DFT results

Formula & System & Method & Remark & C_Q (e²qQ/h) of ⁷¹Ga [MHz] \\
\hline
InGaZnO$_4$ (amorphous) & Ga atom (bonded to 4 O; 3.99 Å from the defect) (the higher in coupling of 2 such) at an O vacancy (charge 0; the missing O was bonded to 1 In, 1 Ga and 2 Zn; nearest metals Ga at 1.8 Å, In at 2.3 Å, Zn at 2.5 Å, Zn at 2.5 Å and Zn at 3.2 Å) & HSE06 on r2SCAN geometries & such values missed their lab check; a learned potential made the glass & 19.2 \\